First-principles data

MACE-MPA-0 (machine-learned potential) predicts that ScAg2O4 [I41/a] has a K0 of 143 GPa.